DFT results

## (10-1) CaNiH₃BP₂O₁₀ surface in C2/c, #15, O (out of 3 O) termination above PO, H, 2 O (out of 3 O) and O
r2SCAN+U results
surface energy γ: 0.83 J/m^2

## (001) Zr₃N surface in Cmme, #67, 3 Zr termination above Zr₃N₂
r2SCAN results
surface energy γ: 1.69 J/m^2

## (001) C11b Zr₂Cu surface, Zr termination above Cu
r2SCAN results
surface energy γ: 2.30 J/m^2

## (001) Fe₃Ir surface in P4/mmm, #123, half a plane of Fe termination above FeIr
r2SCAN results
surface energy γ: 2.93 J/m^2

## (010) CsSbSe₂ surface in P2₁/c, #14, half a plane of Se termination above Sb, Se, Cs, Cs, Se, Sb, 2 Se and Sb
r2SCAN+rVV10 results
surface energy γ: 0.30 J/m^2

## YAg2Si2 in I4/mmm, (101) surface, ending in half a plane of Y over Ag
r2SCAN results
surface energy γ: 1.36 J/m^2

## (10-11) L1₁-ordered PtCu surface, half a plane of Pt termination above Cu
r2SCAN results
surface energy γ: 2.09 J/m^2

## berthierite (FeSb₂S₄) in Pnma, #62, (102) slab, Sb termination above S
r2SCAN results
surface energy γ: 0.23 J/m^2

## (001) PrNi₂Ge₂ surface in I4/mmm, #139, half a plane of Pr termination above Ge
r2SCAN results
surface energy γ: 1.43 J/m^2

## (110) C15 GdIr₂ surface, half a plane of Ir termination above GdIr
r2SCAN results
surface energy γ: 2.11 J/m^2

## InBi (indium bismuthide) in P4/nmm, #129, (100) slab, half a plane of InBi termination above InBi
r2SCAN+rVV10 results
surface energy γ: 0.62 J/m^2

## (10-10) LaZnSn surface in P6₃/mmc, #194, 0.5 La (out of 2 La) termination above Zn (out of ZnSn), Sn (out of ZnSn), 1.5 La (out of 2 La) and ZnSn
r2SCAN results
surface energy γ: 1.28 J/m^2